Computed values

At the r2SCAN+rVV10 level, one Pt atom on a suspended graphene membrane with two adjacent carbon atoms missing (remark: not checked against measurements; leaving the opening costs more) shows a barrier to pass through the sheet from where it lands of 0.14 eV.

According to RPBE on r2SCAN+rVV10 geometries, isolated Mo atom on suspended pristine bilayer SiO₂ (hexagonal) (remark: not checked against measurements) has a barrier to pass through the sheet from where it lands of 1.70 eV.

According to r2SCAN+rVV10, one Sb atom on free-standing monolayer 1H-MoS2 with O in place of both S atoms of one column (remark: not checked against measurements; the saddle is unconfirmed; assumes that the spin changes freely) has a barrier to pass through the sheet from where it lands of 6.10 eV.

According to r2SCAN+rVV10, lone vanadium atom on a free-standing one-layer InSe membrane with one missing Se atom in the top face (remark: not checked against measurements; a trap on the path costs more to leave; from below, a trap on the path costs more to leave; leaving the opening costs more) has a barrier to pass through the sheet from where it lands (from above) of 0.69 eV and a barrier to pass through the sheet from where it lands (from below) of 0.36 eV.

According to rev-vdW-DF2 on r2SCAN+rVV10 geometries, one Li atom on free-standing monolayer 1H-MoS2 with a vacancy of one Mo and all its six S neighbours (remark: not checked against measurements; the empty opening is metastable; leaving the opening costs more) has a barrier to pass through the sheet from where it lands of 0.06 eV.

According to r2SCAN+rVV10, one Ag atom on free-standing monolayer 1H-MoSe2 with two neighbouring empty Se columns (remark: not checked against measurements; leaving the opening costs more) has a barrier to pass through the sheet from where it lands of 1.07 eV and a barrier to pass through the sheet from its deepest site of 1.25 eV.

According to rev-vdW-DF2 on r2SCAN+rVV10 geometries, one Ga atom on suspended single-layer 1T-SnS₂ with a closest-spaced pair of V_S, one per face (remark: not checked against measurements; may not be converged) has a barrier to pass through the sheet from where it lands of 0.99 eV.

At the RPBE on r2SCAN+rVV10 geometries level, Sb single atom + V_S(top) in free-standing 1T-TiS₂ monolayer (remark: not checked against measurements) shows a barrier to pass through the sheet from where it lands (from above) of 2.85 eV and a barrier to pass through the sheet from where it lands (from below) of 2.19 eV.

At the HSE06+rVV10 on r2SCAN+rVV10 geometries level, 1H-MoSe₂ monolayer, free-standing, with one top-side Se point vacancy and one Sb atom (remark: not checked against measurements) shows a barrier to pass through the sheet from where it lands (from above) of 6.52 eV and a barrier to pass through the sheet from where it lands (from below) of 3.01 eV.

According to RPBE on r2SCAN+rVV10 geometries, one Cu atom on free-standing pristine monolayer WSe₂ in the 1H phase, under 4% biaxial tension (remark: not checked against measurements) has a barrier to pass through the sheet from where it lands of 1.23 eV.

According to rev-vdW-DF2 on r2SCAN+rVV10 geometries, single Y atom on free-standing ML 1H-WS₂ with an in-plane S divacancy, both vacancies in the top face at adjacent sites (remark: not checked against measurements) has a barrier to pass through the sheet from where it lands (from above) of 5.69 eV and a barrier to pass through the sheet from where it lands (from below) of 3.34 eV.

At the HSE06+rVV10 on r2SCAN+rVV10 geometries level, single ruthenium atom on free-standing graphene with a C monovacancy under a 6% biaxial tensile strain (remark: not checked against measurements; assumes that the spin changes freely; leaving the opening costs more) shows a barrier to pass through the sheet from where it lands of 1.42 eV.

According to HSE06+rVV10 on r2SCAN+rVV10 geometries, one Ti atom on a free-standing pristine MoTe₂ monolayer with the trigonal prismatic 1H structure (remark: not checked against measurements; a trap on the path costs more to leave; assumes that the spin changes freely) has a barrier to pass through the sheet from where it lands of 0.86 eV.

According to r2SCAN+rVV10, one Pd atom on free-standing monolayer h-BN with a six-atom hole (one ring) whose 6 rim atoms each carry one H (remark: not checked against measurements; leaving the opening costs more) has a barrier to pass through the sheet from where it lands of 0.02 eV.

According to r2SCAN+rVV10, one Ta atom on free-standing monolayer h-BN with a six-atom hole (one ring) whose 6 rim atoms each carry one H (remark: not checked against measurements; a trap on the path costs more to leave; leaving the opening costs more) has a barrier to pass through the sheet from where it lands of 0.08 eV.

At the r2SCAN+rVV10 level, one Rh atom on free-standing graphene with a single C vacancy (remark: not checked against measurements; leaving the opening costs more) shows a barrier to pass through the sheet from where it lands of 3.77 eV.

At the RPBE on r2SCAN+rVV10 geometries level, one Na atom on a free-standing pristine SnS₂ monolayer with the octahedral 1T structure (remark: not checked against measurements) shows a barrier to pass through the sheet from where it lands of 3.28 eV.

According to RPBE on r2SCAN+rVV10 geometries, isolated strontium atom on a free-standing hexagonal BN monolayer with a quadruple vacancy, formed by removing one B atom and the three atoms bonded to it (remark: not checked against measurements) has a barrier to pass through the sheet from where it lands of 1.78 eV.

At the rev-vdW-DF2 on r2SCAN+rVV10 geometries level, isolated Ta atom on suspended pristine bilayer SiO₂ (hexagonal) (remark: not checked against measurements; a lower path may be missing; a trap on the path costs more to leave; assumes that the spin changes freely) shows a barrier to pass through the sheet from where it lands of 0.93 eV.

According to HSE06+rVV10 on r2SCAN+rVV10 geometries, single Zn atom on free-standing ML 1H-MoS₂ with an in-plane S divacancy, both vacancies in the top face at adjacent sites (remark: not checked against measurements; assumes that the spin changes freely) has a barrier to pass through the sheet from where it lands (from above) of 3.79 eV and a barrier to pass through the sheet from where it lands (from below) of 2.69 eV.

At the RPBE on r2SCAN+rVV10 geometries level, one Cd atom on a free-standing pristine HfSe₂ monolayer with the octahedral 1T structure (remark: not checked against measurements; may not be converged) shows a barrier to pass through the sheet from where it lands of 3.86 eV.

At the rev-vdW-DF2 on r2SCAN+rVV10 geometries level, Bi adatom on freestanding 1H-MoS₂ (monolayer) with a triple S-column vacancy around one ring (remark: not checked against measurements; leaving the opening costs more) shows a barrier to pass through the sheet from where it lands of 2.45 eV.

At the r2SCAN+rVV10 level, single nickel atom on free-standing graphene with a divacancy whose 4 rim atoms alternate N, O, N, ... (remark: not checked against measurements; the atom falls into the opening, which then holds it; leaving the opening costs more) shows a barrier to pass through the sheet from where it lands of 0.00 eV.

According to RPBE on r2SCAN+rVV10 geometries, Ni single atom + V_S(top) in free-standing 1T-SnS₂ monolayer (remark: not checked against measurements) has a barrier to pass through the sheet from where it lands (from above) of 1.46 eV, a barrier to pass through the sheet from where it lands (from below) of 2.15 eV and a barrier to pass through the sheet from its deepest site of 2.15 eV.

According to rev-vdW-DF2 on r2SCAN+rVV10 geometries, Zr adatom on freestanding 1H-MoS₂ (monolayer) with a triple S-column vacancy around one ring (remark: not checked against measurements; assumes that the spin changes freely; leaving the opening costs more) has a barrier to pass through the sheet from where it lands of 2.48 eV.

At the r2SCAN+rVV10 level, one Pd atom on free-standing monolayer 1H-MoSe2 with O in place of one Se of the upper face (remark: not checked against measurements) shows a barrier to pass through the sheet from where it lands (from above) of 3.06 eV and a barrier to pass through the sheet from where it lands (from below) of 3.29 eV.

According to RPBE on r2SCAN+rVV10 geometries, a single Pt atom adsorbed on unsupported monolayer h-BN with an O-substituted B vacancy (3 rim sites occupied by O) (remark: not checked against measurements) has a barrier to pass through the sheet from where it lands of 2.22 eV.

According to r2SCAN+rVV10, a lone W atom on free-standing graphene with a 4-vacancy cluster comprising one C site and its three adjacent sites (remark: not checked against measurements; the atom falls into the opening, which then holds it; a hop in from further out wasn't calculated; leaving the opening costs more) has a barrier to pass through the sheet from where it lands of 0.00 eV.

According to r2SCAN+rVV10, lone gallium adatom on suspended monolayer graphene with a subnanometre one-ring pore (six C atoms removed) whose 6 edge atoms are each capped by one hydrogen atom (remark: not checked against measurements) has a barrier to pass through the sheet from where it lands of 1.77 eV.

At the rev-vdW-DF2 on r2SCAN+rVV10 geometries level, one Li atom on suspended single-layer 1T-ZrS₂ with a closest-spaced pair of V_S, one per face (remark: not checked against measurements; the empty opening is metastable; assumes that the spin changes freely) shows a barrier to pass through the sheet from where it lands of 1.64 eV.

At the r2SCAN+rVV10 on rev-vdW-DF2 geometries level, one Cu atom on substrate-free monolayer 1H-TaS₂ with an isolated O_S point defect in the top S sublayer (remark: not checked against measurements; noisy, as this method makes the sheet falsely magnetic) shows a barrier to pass through the sheet from where it lands (from above) of 2.51 eV and a barrier to pass through the sheet from where it lands (from below) of 2.93 eV.

According to rev-vdW-DF2 on r2SCAN+rVV10 geometries, one Al atom on a free-standing pristine MoS₂ monolayer with the trigonal prismatic 1H structure (remark: not checked against measurements) has a barrier to pass through the sheet from where it lands of 3.80 eV.